Computed values

B33 NiTi | r²SCAN | Drude plasma frequency 2.94 eV | Fermi velocity vF (rms) 3.54 ×10⁵ m/s | resistivity–mean free path product (ρλ) 21.4 ×10⁻¹⁶ Ω m² | lowest free-carrier plasma energy 2.54 eV | largest principal value of ωp 3.25 eV | electrical resistivity times electron mean free path (ρ·λ) for transport along the best axis 18.2 ×10⁻¹⁶ Ω m²